DFT results

[r2SCAN+U] Ba5Ti4MoO15 (Cmmm): ρ = 6.24 g cm⁻³, decomposition energy ΔE_d (compound minus competing phases) = 5 meV/atom, DOS at E_F = 0.03 per eV per atom